DFT results

compound  space group  case  theory  result
Fe7Ni  Im-3m, no. 229  -  r²SCAN  ΔE_f -0.04 eV atom⁻¹
CuZnGaS3  I-42d, no. 122  -  r2SCAN+rVV10  modulus of rigidity 38 GPa; Young's modulus E 98 GPa
WO3  Pbcm  Sb on W's site  the study of a defect (r2SCAN, along one configuration coordinate)  defect emission linewidth (FWHM) at room temperature 0.66 eV; defect electron-phonon coupling strength (Huang-Rhys S) 20.4
ReTe2  P-1  interstitial Cu  the study of a defect (r2SCAN+rVV10, against HSE06's band edges)  ΔH_f of the defect at E_F = E_VBM + E_g/2 in its most favorable growth limit 1.10 eV; interstitial formation energy at mid-gap (elemental reference) 1.10 eV